SnPbSTe (#8) by r²SCAN -> volume 30.3 Å³/atom